Calculated properties

monoclinic W3Nb (space group P2/m)
functional: PET-OMAD-S (machine-learned potential)
lowest optical-branch frequency at the BZ center (negative for an imaginary mode): 138.4 cm^-1

orthorhombic SiO2 (space group Imma)
functional: PBE
lowest optical-branch frequency at the BZ center (negative for an imaginary mode): -65.75 cm^-1

WMoS2Se2 (space group P3m1), -4.5% biaxial strain in the (0001) plane, other dimensions held
functional: PBE+D3(BJ)
lowest optical-branch frequency at the BZ center (negative for an imaginary mode): 38.38 cm^-1
average electronic part of the relative permittivity: 13.81
direction-averaged n(0): 3.716

In4PAs3 (space group Cmm2), +3.6% biaxial strain in the (100) plane, other dimensions held
functional: PBE
lowest optical-branch frequency at the BZ center (negative for an imaginary mode): 51.36 cm^-1

orthorhombic AgLiTa2O6 (space group Cmmm)
functional: PBE
lowest optical-branch frequency at the BZ center (negative for an imaginary mode): -202.2 cm^-1
average electronic part of the relative permittivity: 6.118
direction-averaged n(0): 2.474

rhombohedral ordered Mg2Si0.5Ge0.5 (space group R-3m), +1.6% (0001) biaxial strain, out-of-plane dimension fixed
functional: PBE
lowest optical-branch frequency at the BZ center (negative for an imaginary mode): 93.46 cm^-1

rhombohedral Sb (space group R-3m), uniaxial [1-100] strain of -0.75%
functional: PBE
lowest optical-branch frequency at the BZ center (negative for an imaginary mode): 102.2 cm^-1

cubic ordered Si0.375Ge0.625 (space group P-43m)
functional: PBEsol
lowest optical-branch frequency at the BZ center (negative for an imaginary mode): 81.13 cm^-1

half-Heusler MgCuSb, (001) in-plane biaxial strain of -0.75%
functional: PBEsol
lowest optical-branch frequency at the BZ center (negative for an imaginary mode): 166.4 cm^-1

tetragonal ordered CdS0.5Te0.5 (space group P-4m2), (110) in-plane biaxial strain of +1.5%
functional: PBE
lowest optical-branch frequency at the BZ center (negative for an imaginary mode): 41.20 cm^-1

cubic perovskite PbSnO3
functional: PET-MAD-S 1.6 (machine-learned potential)
lowest optical-branch frequency at the BZ center (negative for an imaginary mode): -112.4 cm^-1

pyrite-type PdS2
functional: PBE
lowest optical-branch frequency at the BZ center (negative for an imaginary mode): 89.27 cm^-1

GeSi2 (space group I-4m2)
functional: PBE
lowest optical-branch frequency at the BZ center (negative for an imaginary mode): 98.28 cm^-1

rhombohedral ordered In0.2Ga0.6Al0.2P (space group R3m), +2.25% (0001) biaxial strain, out-of-plane dimension fixed
functional: r2SCAN
lowest optical-branch frequency at the BZ center (negative for an imaginary mode): 50.97 cm^-1
average electronic part of the relative permittivity: 9.264
direction-averaged n(0): 3.044

tetragonal FeNiCdPb (space group P4mm)
functional: PET-OMat-S (machine-learned potential)
lowest optical-branch frequency at the BZ center (negative for an imaginary mode): 68.44 cm^-1

cubic KNaSe (space group F-43m)
functional: MACE-MPA-0 (machine-learned potential)
lowest optical-branch frequency at the BZ center (negative for an imaginary mode): 120.1 cm^-1

tetragonal ordered Hf0.5Ti0.5O2 (space group I-4m2)
functional: MACE-MPA-0 (machine-learned potential)
lowest optical-branch frequency at the BZ center (negative for an imaginary mode): -144.6 cm^-1

cubic LiMgAuSn (space group F-43m)
functional: vdW-DF-cx
lowest optical-branch frequency at the BZ center (negative for an imaginary mode): 103.8 cm^-1

wurtzite SiC, (0001) in-plane biaxial strain of -0.75%
functional: non-SCC DFTB (tight binding)
lowest optical-branch frequency at the BZ center (negative for an imaginary mode): 275.9 cm^-1

Rb5AgTe3 (space group P-62m), on the lattice of K5AgTe3
functional: PBEsol
lowest optical-branch frequency at the BZ center (negative for an imaginary mode): -30.74 cm^-1

tetragonal LuBiSc2O6 (space group P4/mmm)
functional: MACE-MPA-0 (machine-learned potential)
lowest optical-branch frequency at the BZ center (negative for an imaginary mode): -238.5 cm^-1

MoS2, freestanding sheet, ε_biax = +1.6% in plane
functional: PET-OMAD-S (machine-learned potential)
lowest optical-branch frequency at the BZ center (negative for an imaginary mode): 256.6 cm^-1

rhombohedral InGa3Al2P6 (space group R3)
functional: PET-MAD-S 1.6+D3(BJ) (machine-learned potential)
lowest optical-branch frequency at the BZ center (negative for an imaginary mode): 74.49 cm^-1

trigonal ordered Mg0.5Hg0.5Se (space group P3m1), uniaxial [1-100] strain of -2.25%
functional: r2SCAN
lowest optical-branch frequency at the BZ center (negative for an imaginary mode): 32.61 cm^-1

cubic Hg2Sn (space group Fm-3m)
functional: PBEsol
lowest optical-branch frequency at the BZ center (negative for an imaginary mode): 61.13 cm^-1

tetragonal Ag2HBr (space group P4/nmm)
functional: PBE
lowest optical-branch frequency at the BZ center (negative for an imaginary mode): -408.5 cm^-1

Zr4S7Se (space group R3m)
functional: PET-MAD-S 1.6 (machine-learned potential)
lowest optical-branch frequency at the BZ center (negative for an imaginary mode): 61.52 cm^-1

cubic TaOs2Al (space group Fm-3m)
functional: MACE-MPA-0 (machine-learned potential)
lowest optical-branch frequency at the BZ center (negative for an imaginary mode): 162.5 cm^-1

TaS2, freestanding sheet, ε_biax = +1.2% in plane
functional: PET-OMAD-S (machine-learned potential)
lowest optical-branch frequency at the BZ center (negative for an imaginary mode): 229.6 cm^-1

ThRu2Sn2 (space group I4/mmm)
functional: PBEsol
lowest optical-branch frequency at the BZ center (negative for an imaginary mode): 36.88 cm^-1

Cu2O (space group Pn-3m)
functional: PBE
lowest optical-branch frequency at the BZ center (negative for an imaginary mode): 61.11 cm^-1

orthorhombic Sb2S3 (space group Pnma), uniaxial [010] strain of +0.75%
functional: PBE+D3(BJ)
lowest optical-branch frequency at the BZ center (negative for an imaginary mode): 24.81 cm^-1